Simulation summary

Y2Ga2AlN5 (space group R3m)
functional: DFT (r2SCAN)
formation energy per atom: -1.02 eV atom⁻¹

orthorhombic CsNO2 (space group Imm2)
functional: DFT (LDA)
calculated min. direct gap: 2.433 eV

tetragonal Al2SiSe (space group I-42d), fixed Al2SiTe cell
functional: hybrid DFT (HSE06)
calculated band gap: 1.95 eV

monoclinic ordered GaAs0.2Sb0.8 (space group Cm)
functional: DFT (r2SCAN)
ρ_calc: 5.490 g/cm3
nearest-neighbor distance averaged over all atoms: 2.578 Å
unit cell dimension a: 14.16 Å
cell parameter along the b axis: 4.279 Å
c lattice constant: 10.46 Å
lattice angle β of the conventional cell: 119.6 degrees

trigonal GeSSe (space group P3m1)
functional: r2SCAN+D3(BJ)
ρ_calc: 4.776 g/cm3
nearest-neighbor distance averaged over all atoms: 2.474 Å
unit cell dimension a: 3.501 Å
c lattice constant: 18.05 Å
mean Ge-site bond distance (CN = 6): 2.479 Å
lab value: GeSSe (β): density 3.6 g/cm³ (phase obtained by shock compression)

AuSb (space group I4/mmm)
functional: LAK
density of states N(E) averaged over approximately E_F ± 0.2 eV: 0.426 states/eV per atom
average v_F: 10.57 10⁵ m/s

tetragonal KN3 (space group I4/mcm), [100] axis strained uniaxially by -3%
functional: DFT (r2SCAN)
softest optical mode frequency at q = 0 (negative if unstable): 104.0 1/cm
one-third of the trace of the high-frequency dielectric tensor: 2.497
polarization-averaged long-wavelength refractive index: 1.580
lab value: unstrained KN3 (I4/mcm): electronic permittivity 2.3

monoclinic InY5N6 (space group P2/m), +0.8% isotropic strain within the (010) plane
functional: DD-RSH-CAM
calculated band gap: 1.76 eV

orthorhombic CdLi2I4 (space group Cmmm)
functional: DFT (r2SCAN)
unit cell dimension a: 8.575 Å
cell parameter along the b axis: 12.15 Å
c lattice constant: 4.276 Å
ρ_calc: 4.723 g/cm3
nearest-neighbor distance averaged over all atoms: 3.011 Å

cubic ZnRuHf2 (space group Fm-3m)
functional: SevenNet-l3i5 (machine-learned potential)
softest optical mode frequency at q = 0 (negative if unstable): 30.56 1/cm

monoclinic ordered PbGeP0.5As1.5 (space group C2), fixed Cd2Ge2PAs3 cell
functional: DFT-PBEsol
remark: without LO-TO splitting
ω_max(Γ): 373 1/cm

tetragonal CdKI2Br (space group P4/mmm)
functional: DFT (LDA)
elastic modulus C33: 55.27 GPa
elastic modulus C44: 8.21 GPa
Poisson's ratio (Hill): 0.319
longitudinal sound speed in the polycrystalline material: 3.122 km/s
S-wave velocity of the polycrystalline material: 1.608 km/s
Debye characteristic temperature from elastic data: 161.6 K

tetragonal Au2V (space group I4/mmm)
functional: WC
remark: not the ground state
net magnetic moment μ: 0.60 μB per atom

tetragonal AgPtTi4 (space group P4/mmm)
functional: vdW-DF3-opt1
density of states N(E) averaged over approximately E_F ± 0.2 eV: 0.590 states/eV per atom

tetragonal Rh2LaB2O (space group I4/mmm)
functional: DFT-PBEsol
B_0: 207 GPa

monoclinic ordered Sn0.5Si0.5STe (space group P21)
functional: BEEF-vdW
volume per atom: 36.1 A^3/atom